Simulation summary

* Co3 Ga1 Sc2 (space group P63/mmc): DFT-r2SCAN volume 14.5 Å³ per atom
* Ni1 O3 Y1 (space group P21/c): r²SCAN+U largest atomic moment 1.48 μB, magnetisation 0.22 T, lead of parallel spins over the best other order 29 meV per magnetic atom [measured: ordered moment 0.7 μB (monoclinic perovskite, for Ni, Ni4+ site of charge-disproportionated structure)]
* Zr4IrPt3Au4 (space group Amm2), (100) surface: DFT (LDA) surface energy 1.63 J/m²
* Ag2 In2 S3 Te1 (space group C2): r²SCAN+rVV10 shear modulus 13 GPa, Young's modulus 37 GPa
* PbAl2O4 (space group Ama2), (011) surface: DFT-r2SCAN surface energy 1.15 J/m²
* Ca3 Cr2 O12 Si3 (space group Ia-3d): r²SCAN+U largest atomic moment 2.46 μB, magnetisation 0.00 T, lead of parallel spins over the best other order -1.1 meV per magnetic atom
* Co1 Mn4 Sb4 (space group C2/m): DFT-r2SCAN largest atomic moment 3.74 μB, magnetisation 1.04 T, size of the spin polarisation at Fermi level 35 %, lead of parallel spins over the best other order 23.7 meV per magnetic atom
* Ba1 H1 O2 Y1 (space group Imma): DFT-r2SCAN bulk modulus 83 GPa
* Cd1 O24 Si12 (space group Cm): the study of doping limits (r²SCAN, against HSE06's band edges) p-type doping limit above the valence-band top -0.17 eV
* Li4CaMg2Si2N6 (space group C2/m): DFT-r2SCAN volume 10.1 Å³ per atom
* Nb4 O5 (space group P42/nmc): DFT-r2SCAN shear modulus 127 GPa, Young's modulus 325 GPa
* La1 Mg1 P1 S6 Si1 (space group R3): DFT-r2SCAN net magnetic moment 0.00 μB per atom
* Ca1 Ni1 O2 (space group R-3m): r²SCAN+U shear modulus 88 GPa, Young's modulus 223 GPa
* Ga3 Ir1 Ru3 Zn1 (space group R-3m): DFT-r2SCAN largest atomic moment 0.37 μB, magnetisation 0.13 T, size of the spin polarisation at Fermi level 36 %, lead of parallel spins over the best other order 10 meV per magnetic atom
* ScPt9In4 (space group P63/mmc), (10-10) surface: DFT-r2SCAN surface energy 1.46 J/m²
* Cs2NaGdHF5 (space group I4mm): DFT-r2SCAN (remark: the magnetic order is undecided) net magnetic moment 0.70 μB per atom